Computed values

DFT-r2SCAN gives tantalum niobium molybdenum phosphide (Ta₂Nb₂MoP₅) [P6̄m2, no. 187] a theoretical VBM–CBM gap of 0.0 eV.